First-principles data

tetragonal AsPd₅Pt in P4/mmm / optB88-vdW / density of states within about 0.2 eV of the Fermi energy: 0.681 states/eV per atom
rhombohedral Se₃Ti₂ in R-3c / DFT-r2SCAN / density of states within about 0.2 eV of the Fermi energy: 0.598 states/eV per atom
orthorhombic GeSi₄Sn₃ in Pmm2, at 2 GPa / DFT-PBEsol / density of states within about 0.2 eV of the Fermi energy: 0.054 states/eV per atom
hexagonal STi in P-6m2, +2.25% shear strain between [1-100] and [0001] / DFT (LDA) / density of states within about 0.2 eV of the Fermi energy: 0.197 states/eV per atom / avg. Fermi velocity vF: 2.232 10⁵ m/s / strain energy: 3.756 meV atom⁻¹ / τ: 3.828 GPa